tetragonal WCrFeO6 [P4_2nm], temperature: 300, mass of: W, mass: 127.6 by Boltzmann equation in the hybrid HSE06, with W's mass set to 127.6 (remark: without scattering by spins) -> mean lattice thermal conductivity at 300 K by the Boltzmann equation in HSE06, with one element's mass changed 8.63 W/(m K), lattice thermal conductivity in its best direction at 300 K by the Boltzmann equation in HSE06, with one element's mass changed 8.82 W/(m K), lattice thermal conductivity in its worst direction at 300 K by the Boltzmann equation in HSE06, with one element's mass changed 8.25 W/(m K), ratio of the best direction's lattice thermal conductivity to the worst's at 300 K by the Boltzmann equation in HSE06, with one element's mass changed 1.07, mean lattice thermal conductivity with one isotope of each element at 300 K by the Boltzmann equation in HSE06, with one element's mass changed 8.66 W/(m K), lattice thermal conductivity along a at 300 K by the Boltzmann equation in HSE06, with one element's mass changed 8.82 W/(m K)